compound & space group & case & method & ω$_{max}$(Γ) of the simulation cell [cm⁻¹] & energy per atom referenced to the P63 atomic arrangement [meV atom⁻¹] \\
\hline
SnSiO4 & P312 & P312 order with 88% unlike pairs & MACE-MPA-0+D3(BJ) (machine-learned potential) & 1146 & -3.290 \\